Computed values

Q: What does PET-MAD-S 1.6+D3(BJ) (machine-learned potential) give for ScGaO3 (scandium gallium oxide) [#161] ((0001) biaxial strain, ε_∥ = +2%, ε_⊥ = 0)?
A: The strain energy is 12.88 meV per atom and the direction-averaged in-plane stress σ_ip (positive for tension) is 9.348 GPa.

Q: What does DFT-LDA give for Sc2VN3 (scandium vanadium nitride) [#164] (+3.6% [11-20] uniaxial strain, lateral dimensions fixed) (remark: doubtful)?
A: The strain energy is 18.74 meV per atom.

Q: What does PET-OMat-S (machine-learned potential) give for Nb3TaO8 (niobium tantalum oxide) [#21] (+2% equibiaxial strain in (100))?
A: The strain energy is 5.917 meV per atom and the direction-averaged in-plane stress σ_ip (positive for tension) is 3.673 GPa.

Task: estimate the GGA-PBEsol result for Co6PdNi intermetallic [#6] ((001) biaxial strain, ε_∥ = -4.5%, ε_⊥ = 0) (remark: doubtful).
Answer: strain energy 93.17 meV per atom

Task: estimate the PBE+D3(BJ) result for α-TiNBr [Pmmn] (+0.75% biaxial strain in the (001) plane).
Answer: strain energy 1.380 meV per atom and direction-averaged in-plane stress σ_ip (positive for tension) 1.683 GPa

Q: What does GGA-PBEsol give for a sheet of WTe2 (+0.5% biaxial strain in its plane)?
A: The strain energy is 0.511 meV per atom and the mean normal membrane stress (tension positive) is 0.554 N/m.

Q: What does GGA-PBEsol give for wurtzite cadmium sulfide (-1.6% strain applied along the [11-20] axis)?
A: The strain energy is 1.107 meV per atom and the uniaxial stress σ (positive in tension) is -0.801 GPa.

Q: What does MACE-MPA-0 (machine-learned potential) give for Hf5C2N3 [R-3m] (-2.4% biaxial strain in the (0001) plane)?
A: The strain energy is 25.18 meV per atom and the direction-averaged in-plane stress σ_ip (positive for tension) is -14.56 GPa.

Q: What does PET-MAD-S 1.6 (machine-learned potential) give for Ti4Co7Ge6 [Im-3m] (-1% uniaxial strain along [111])?
A: The strain energy is 1.105 meV per atom and the uniaxial stress σ (positive in tension) is -2.788 GPa.

Q: What does MACE-MPA-0 (machine-learned potential) give for NaLiNb2O6 (sodium lithium niobium oxide) [#146] (+0.75% shear deformation between [0001] and [1-100])?
A: The strain energy is 0.063 meV per atom and the tangential stress is 0.225 GPa.

Q: What does HSE give for half-Heusler GePtTi (-0.5% equibiaxial strain in (111)) (remark: doubtful: it includes the strain energy of another functional's geometry)?
A: The strain energy is 1.480 meV per atom.

Task: estimate the GGA-PBEsol result for beta-Si3N4 [P63/m] (-0.5% uniaxial strain along [0001]).
Answer: strain energy 0.440 meV per atom and uniaxial stress σ (positive in tension) -2.448 GPa

Task: estimate the PET-OMAD-S (machine-learned potential) result for BaCaGa4O8 [Imm2] (+2% biaxial strain in the (001) plane).
Answer: strain energy 5.079 meV per atom and direction-averaged in-plane stress σ_ip (positive for tension) 2.812 GPa

Q: What does GGA-PBE give for stannite CZTSe (-0.8% strain applied along the [100] axis)?
A: The strain energy is 0.200 meV per atom and the uniaxial stress σ (positive in tension) is -0.313 GPa.

Task: estimate the PET-OMAD-S (machine-learned potential) result for Sr2NbTiO6 (strontium niobium titanium oxide) [#123] (+1.5% equibiaxial strain in (001)).
Answer: strain energy 6.635 meV per atom and direction-averaged in-plane stress σ_ip (positive for tension) 5.491 GPa

Q: What does rigid-ion Morse (force field) give for clinopyroxene magnesium metagermanate [#15] (+1.5% strain applied along the [001] axis)?
A: The strain energy is -0.801 meV per atom and the uniaxial stress σ (positive in tension) is -2.211 GPa.

Q: What does PET-OMat-S (machine-learned potential) give for ZrTa2N3 (zirconium tantalum nitride) [#12] (+1.5% [001] uniaxial strain, lateral dimensions fixed)?
A: The strain energy is 3.161 meV per atom and the uniaxial stress σ (positive in tension) is 5.877 GPa.

Task: estimate the DFT-LDA result for KHF2 [I4/mcm] (-2.4% biaxial strain in the (110) plane).
Answer: strain energy 4.441 meV per atom and direction-averaged in-plane stress σ_ip (positive for tension) -2.005 GPa

Task: estimate the revPBE result for NaCl-type lanthanum arsenide (+4.5% equibiaxial strain in (001)).
Answer: strain energy 49.29 meV per atom and direction-averaged in-plane stress σ_ip (positive for tension) 5.185 GPa

Task: estimate the SevenNet-0 (machine-learned potential) result for InGaPSb [Pm] (+1.5% biaxial strain in the (001) plane, other dimensions held).
Answer: strain energy 3.729 meV per atom and direction-averaged in-plane stress σ_ip (positive for tension) 1.359 GPa

Q: What does PBE+D3(BJ) give for Hf2TiSe4Te2 [P3m1] (+2.4% biaxial strain in the (0001) plane, other dimensions held)?
A: The strain energy is 8.818 meV per atom and the direction-averaged in-plane stress σ_ip (positive for tension) is 2.458 GPa.

Task: estimate the DFT-LDA result for TiGeC2 [P63mc] (+1.6% biaxial strain in the (0001) plane).
Answer: strain energy 7.021 meV per atom and direction-averaged in-plane stress σ_ip (positive for tension) 5.876 GPa

Q: What does PET-OMat-S+D3(BJ) (machine-learned potential) give for HfSn3Se8 (hafnium tin selenide) [#164] (-3.6% equibiaxial strain in (0001))?
A: The strain energy is 27.99 meV per atom and the direction-averaged in-plane stress σ_ip (positive for tension) is -5.056 GPa.

Q: What does r²SCAN give for WTeMo2O12 [P4] (-1.5% biaxial strain in the (100) plane)?
A: The strain energy is 6.103 meV per atom and the direction-averaged in-plane stress σ_ip (positive for tension) is -5.136 GPa.

Task: estimate the Stillinger-Weber (force field) result for a sheet of WSeTe (+1.5% biaxial strain in its plane).
Answer: strain energy 5.817 meV per atom and mean normal membrane stress (tension positive) 1.788 N/m

Q: What does MACE-MPA-0 (machine-learned potential) give for Ti [P6/mmm] (+0.8% biaxial strain in the (11-20) plane)?
A: The strain energy is 1.422 meV per atom and the direction-averaged in-plane stress σ_ip (positive for tension) is 1.671 GPa.

Q: What does revPBE+D3(BJ) give for CdHgSeTe [#25] (-1% equibiaxial strain in (001))?
A: The strain energy is 0.626 meV per atom and the direction-averaged in-plane stress σ_ip (positive for tension) is -0.324 GPa.

Q: What does GFN1-xTB (tight binding) give for a sheet of WMoSe4 (tungsten molybdenum selenide) (+2.4% in-plane uniaxial strain perpendicular to the shortest lattice vector)?
A: The strain energy is 4.843 meV per atom and the uniaxial membrane stress (negative in compression) is 1.966 N/m.

Q: What does GFN1-xTB (tight binding) give for bismuth telluride [#166] ((0001) biaxial strain, ε_∥ = +2%, ε_⊥ = 0)?
A: The strain energy is 9.063 meV per atom and the direction-averaged in-plane stress σ_ip (positive for tension) is 2.210 GPa.

Task: estimate the GGA-PBEsol result for Mn2GaAlGe2 (manganese gallium aluminum germanide) [#99] ((110) biaxial strain, ε_∥ = -2.4%, ε_⊥ = 0) (remark: doubtful).
Answer: strain energy 19.89 meV per atom

Q: What does r²SCAN give for NbMoN2 (niobium molybdenum nitride) [#164] (-3% strain applied along the [0001] axis) (remark: doubtful)?
A: The strain energy is 21.29 meV per atom.

Q: What does GGA-PBE give for CdZn3S4 (cadmium zinc sulfide) [#156] (+2.4% strain applied along the [0001] axis)?
A: The strain energy is 4.140 meV per atom and the uniaxial stress σ (positive in tension) is 2.552 GPa.